{"formula": "Te-doped BAs (F-43m, 6.25% of As sites substituted, 2.3×10²¹ cm⁻³)", "case": "regularly spaced neutral dopants, constrained to the pristine r2SCAN cell, no SO coupling", "xc": "LAK on r²SCAN geometries", "remark": "not checked against measurements", "Fermi level relative to the conduction band minimum [eV]": 0.434}